DFT results

Ba2 Bi3 Pd4 Sr1 (P-4m2, No. 115) | r²SCAN+rVV10 | density of states at the Fermi level 0.46 per eV per atom